Calculated properties

| crystal | symmetry | method | DMC atomization energy per atom [eV atom⁻¹] | observed |
|---|---|---|---|---|
| LiMgSbO4 | Imma | diffusion Monte Carlo on cohesion (with LDA's fixed nodes) | 4.64 | - |
| rock-salt SrTe | - | diffusion Monte Carlo on cohesion (with LDA's fixed nodes) | 4.083 | cohesive energy = 660 kJ/mol (heats of formation) |
| alpha-Ga2O3 | R-3c | diffusion Monte Carlo on cohesion (with LDA's fixed nodes) | 5.21 | Ga2O3 (β, monoclinic, C2/m): cohesive energy = 4.9031 eV per atom (0 K) |
| LiSrB3S6 | Cc | diffusion Monte Carlo on cohesion (with LDA's fixed nodes) | 4.63 | - |
| Ca$_{2}$SCl$_{2}$ | P-3m1, #164 | diffusion Monte Carlo on cohesion (with LDA's fixed nodes) | 4.49 | - |
| scheelite-type KIO$_{4}$ | - | diffusion Monte Carlo on cohesion (with LDA's fixed nodes) | 2.92 | - |
| Mg2Ge2SbP3 | C2 | diffusion Monte Carlo on cohesion (with LDA's fixed nodes) | 3.24 | - |
| Al$_{2}$BeSiN$_{4}$ | I-4, #82 | diffusion Monte Carlo on cohesion (with LDA's fixed nodes) | 5.82 | - |
| SbSiTe3 | R-3 | diffusion Monte Carlo on cohesion (with LDA's fixed nodes) | 3.006 | - |
| Cs2Ba2O3 | R-3m | diffusion Monte Carlo on cohesion (with LDA's fixed nodes) | 3.96 | - |
| RbSe$_{4}$ | Pbcm, #57 | diffusion Monte Carlo on cohesion (with LDA's fixed nodes) | 2.671 | - |
| MgY$_{4}$S$_{7}$ | Cm, #8 | diffusion Monte Carlo on cohesion (with LDA's fixed nodes) | 5.54 | - |
| NaBS2 | R-3c | diffusion Monte Carlo on cohesion (with LDA's fixed nodes) | 4.13 | - |
| Al$_{2}$CaO$_{4}$ | P2$_{1}$/m, #11 | diffusion Monte Carlo on cohesion (with LDA's fixed nodes) | 6.24 | - |
| H$_{3}$PO$_{4}$ | R3, #146 | diffusion Monte Carlo on cohesion (with LDA's fixed nodes) | 4.31 | H3PO4 (P21/c): cohesive energy = 4.2018 eV per atom (298 K) |
| Na$_{6}$TeO$_{6}$ | R-3, #148 | diffusion Monte Carlo on cohesion (with LDA's fixed nodes) | 3.58 | - |